| Formula | Symmetry | Method | Result |
|---|---|---|---|
| Sc₃ZnO (scandium zinc oxide) | Cmcm | DFT (r2SCAN) | average volume per atom 16.6 Å^3/atom |
| MgZr₁₅Si₁₆ (magnesium zirconium silicide) | Cm | DFT (r2SCAN) | compression modulus 143 GPa |